Computed values

orthorhombic barium disilicide / HSE / calculated energy band gap: 1.22 eV [observed: band gap 1.3 eV (orthorhombic BaSi2 type, 300 K, indirect)]
Cd15TaO8Te8 (P1, No. 1) / r²SCAN / formation enthalpy: -0.81 eV atom⁻¹
BaIn4Te7 (Pmn21, No. 31) / HSE / calculated direct gap E_g^dir: 1.59 eV / calculated electronic band gap E_g with SOC included: 1.37 eV
SiTe3 (Pnma, No. 62) / r²SCAN / theoretical density: 4.80 g/cm^3 / decomposition energy ΔE_d (compound minus competing phases): 75 meV/atom / energy of cohesion: 2.88 eV atom⁻¹
GdFeSi (P4/nmm) / r²SCAN / maximum local moment m_max: 7.20 μ_B / magnetization: 1.67 T [observed: saturation moment per atom 2.37 μB (PbFCl type)]
(103)-oriented tetragonal dimanganese boride surface (I4/mcm, No. 140) / r²SCAN / workfunction: 4.51 eV
BiAsS3 (Pna21) / r²SCAN / theoretical density: 4.81 g/cm^3 / decomposition energy ΔE_d (compound minus competing phases): 43 meV/atom / energy of cohesion: 3.04 eV atom⁻¹
(100)-oriented Ca3Mn2O7 surface (Cmc21, No. 36) / band alignment (HSE06, as a correction to r²SCAN) / HSE06 conduction band offset relative to InP: 1.86 eV / hole barrier height Φ_h from InP (HSE06): -0.53 eV / HSE06 barrier min(Φ_e, Φ_h) for injection from InP at the most stable surface: -0.53 eV
GaTa3O9 (C2/c, No. 15) / a search for surface states (r²SCAN) / calculated in-gap extent of unoccupied surface states below the bulk CBM: 0.01 eV / calculated in-gap extent of occupied surface states above the bulk VBM: 0.49 eV / calculated portion of the bandgap spanned by surface states: 0.51 eV
(100)-oriented Sc5Ge4 surface (Cmce, No. 64) / r²SCAN / surface energy: 1.22 J/m2
rock-salt GaN (Fm-3m) / r²SCAN+rVV10 / formation enthalpy: -0.25 eV atom⁻¹ [observed: GaN (P63mc): formation enthalpy -160 kJ/mol]
Y3Se2 (Pnma, No. 62) / r²SCAN / theoretical density: 5.73 g/cm^3 / decomposition energy ΔE_d (compound minus competing phases): 89 meV/atom / energy of cohesion: 5.01 eV atom⁻¹ / DOS(E_F): 0.41 per eV per atom
anti-Ruddlesden–Popper Ca4As2O (I4/mmm) / r²SCAN / shear elastic modulus: 46 GPa / modulus of elasticity in tension: 111 GPa
Ag2HgSnTe4 (I-4, No. 82), neutral vacant tellurium site, Te-rich / r²SCAN+rVV10 / defect formation enthalpy ΔH_f: 1.42 eV
(100)-oriented Zn2TaN3 surface (Cmc21, No. 36) / the study of adsorption in HSE06+D4 (starting from r²SCAN's structures) / HSE06-D4 adsorption energy of CO: -0.50 eV
HfNi6Si4 (P-6m2) / r²SCAN / volume: 11.9 Å3/atom
indium vanadate-V, neutral vacant indium site / r²SCAN+rVV10 / net moment change per monovacancy (ΔM_vac): 1 μ_B
Pd6Si (Cmcm) / r²SCAN / surface energy γ of the lowest-energy face in its most stable termination: 1.46 J/m2 / work function Φ for the most stable facet and termination: 4.74 eV
Cu3GaS4 (I-42m, No. 121) / r²SCAN / shear elastic modulus: 25 GPa / modulus of elasticity in tension: 69 GPa
NbV2C (Cmcm, No. 63) / r²SCAN / theoretical density: 7.25 g/cm^3 / decomposition energy ΔE_d (compound minus competing phases): 27 meV/atom / energy of cohesion: 6.27 eV atom⁻¹ / DOS(E_F): 0.43 per eV per atom
(101)-oriented IrPdB surface (Fdd2, No. 43) / the study of adsorption in HSE06+D4 (starting from r²SCAN's structures) (remark: on one of two sides that nearly tie) / HSE06+D4 adsorption energy of sulfur: -2.15 eV
TiMoS3 (P21/m) / r²SCAN / theoretical density: 4.70 g/cm^3 / decomposition energy ΔE_d (compound minus competing phases): 30 meV/atom / energy of cohesion: 5.07 eV atom⁻¹ / DOS(E_F): 0.35 per eV per atom
Pb15WS48 (P1, No. 1) / HSE / calculated energy band gap: 1.06 eV
SrSnO2 (Pmmn) / r²SCAN+rVV10 / volume: 20.5 Å3/atom